compound & system & functional & remark & result \\
\hline
a free-standing (100) film of 6 cation layers cut from non-polar orthorhombic (Pbcn) Hf0.5Zr0.5O2 & indexed on a 4.9 × 5.7 × 5.2 Å cell, Hf and Zr in alternate planes, at -3% biaxial strain, bare & r2SCAN+rVV10 & not checked against measurements; the film left that phase as it relaxed, and what it became depends on the search & mean d(M–O_2c) at the surface 1.97 angstrom; ⟨q$_{Bader}$⟩ of surface O_2c -1.21 e; mean d(M–O_4c) at the surface 2.26 angstrom; ⟨q$_{Bader}$⟩ of surface O_4c -1.39 e \\
suspended 8-cation-layer-thick TiO$_2$ membrane cut parallel to the (110) plane of anatase (I41/amd) & clean surface & r2SCAN+rVV10 & not checked against measurements & mean d(M–O_2c) at the surface 1.85 angstrom; ⟨q$_{Bader}$⟩ of surface O_2c -1.08 e; mean d(M–O_3c) at the surface 1.95 angstrom; ⟨q$_{Bader}$⟩ of surface O_3c -1.17 e \\
antipolar o-ZrO$_2$ (001) film (Pbca, freestanding, 6 cation layers thick) & orientation given in the axes of a 10.1 × 5.3 × 5.1 Å cell, both faces clean & r2SCAN+rVV10 & not checked against measurements & mean d(M–O_2c) at the surface 2.00 angstrom; ⟨q$_{Bader}$⟩ of surface O_2c -1.27 e; mean d(M–O_3c) at the surface 2.14 angstrom; ⟨q$_{Bader}$⟩ of surface O_3c -1.33 e; mean d(M–O_4c) at the surface 2.25 angstrom; ⟨q$_{Bader}$⟩ of surface O_4c -1.36 e \\
a free-standing (101) film of 8 cation layers cut from polar orthorhombic (Pca21) HfO2 & polar axis c, at -1.5% biaxial strain, bare, faces named by its polarization as cut & r2SCAN+rVV10 & not checked against measurements; the film left that phase as it relaxed, and what it became depends on the search & average bond length d$_{avg}$ of O coordinated to 2 metal atoms at the surface with negative polarization charge 1.98 angstrom; mean atoms-in-molecules (AIM) charge per O atom bonded to 2 cations at the negative (P−) polar face -1.23 e; average bond length d$_{avg}$ of O coordinated to 3 metal atoms at the surface with negative polarization charge 2.10 angstrom; mean atoms-in-molecules (AIM) charge per O atom bonded to 3 cations at the negative (P−) polar face -1.30 e \\